Calculated properties

Task: estimate the DFT-LDA result for Co3FeN4 (P-43m).
Answer: density of states within about 0.4 eV of the Fermi level 0.638 states/eV per atom

Q: What does r²SCAN give for Cl substituting for P in Cr6AlP (Pm-3) (1 in 4)?
A: The lattice constant a is 4.502 Å, the mean distance from the doped site to its 12 nearest neighbours is 2.544 Å and the change in volume per atom is 0.632 %.

Task: estimate the WC result for SrLi2AsH (Cmcm).
Answer: volume 17.0 Å³/atom

Task: estimate the PET-OMat-S (machine-learned potential) result for a (11-20) slab of B4P2AsSb (R3m) (5.1 Å thin film).
Answer: surface energy 1.30 J/m2